Task: estimate the r2SCAN+D3(BJ) result for the (100) surface of K2MgGeS4 (C2) (7.1 Å film).
Answer: computed electronic band gap 3.26 eV

Q: What does PBEsol give for a Ge_As center in chalcopyrite zinc tin arsenide (#122) (1 of 16 replaced)?
A: The energy of substitution is 0.85 eV.

Q: What does r2SCAN give for CsTl2NbSe4 (#121)?
A: The volume per atom is 34.7 Å³/atom.

Q: What does HSE12s give for the (11-20) surface of In2S3 (R-3c) (13.1 Å film)?
A: The computed electronic band gap is 1.45 eV.
Experimentally, bulk In2S3 (β, I41/amd) has a band gap of 2.0 eV (direct).

Q: What does PBE0 give for a neutral Se_S center (site 3 of 3) in Pb8S7Se (#65) (32 atoms/cell)?
A: The computed largest energy gap near the Fermi level is 1.221 eV and the computed energy separation between the highest filled and lowest empty states is 1.221 eV.

Task: estimate the PBEsol result for Zr2TiC (#187) (remark: doubtful: the average over energy may be far from the value at the Fermi level itself, and can even change the other way).
Answer: density of states within about 0.4 eV of the Fermi energy 0.840 states/eV per atom

Q: What does r2SCAN give for Au12InSb3 (#42)?
A: The volume per atom is 19.2 Å³/atom.

Task: estimate the HSE06 result for the (100) surface of Pd8AgZn2 (C2/m) (13.1 Å film).
Answer: electron work function 4.66 eV

Task: estimate the rMS-RPBEl result for a neutral B_i center in Pt2NiCu9 (#65) (24 atoms per supercell, pure elements as reference) (remark: doubtful: it includes the strain energy of another functional's geometry).
Answer: formation energy E_f 0.39 eV

Q: What does HISS+SOC give for a slab model of the (100) surface of NiSiSe (ca. 8 Å thick)?
A: The computed electronic band gap is 0.34 eV.

Task: estimate the r2SCAN+D3(BJ) result for a two-dimensional crystal of YInSe3 (#156) (1L).
Answer: cleavage energy 0.39 J m-2

Task: estimate the r2SCAN result for a Hg_Cd center (site 4 of 7) in Cd7Se2Te5 (#160) (1 of 21 replaced).
Answer: lattice parameter a 4.556 Å, lattice parameter c 78.03 Å, avg. dopant–NN distance (4 neighbors) 2.779 Å and change in average atomic volume 0.129 %

Q: What does PBEsol give for ZrNi3Ge2 (#194)?
A: The lowest optical-branch frequency at the BZ center (negative for an imaginary mode) is 66.18 cm^-1.

Task: estimate the r2SCAN result for Y3Co (#62).
Answer: volume per atom 26.0 Å³/atom

Q: What does r2SCAN+D3(BJ) give for a two-dimensional crystal of GaAlSe3 (#36) (1L)?
A: The computed electronic band gap is 2.52 eV.

Q: What does PBEsol give for a Pd_Rh center in L12 NbRh3 (4.17% Pd substitution)?
A: The density of states within about 0.4 eV of the Fermi energy is 0.641 states/eV per atom.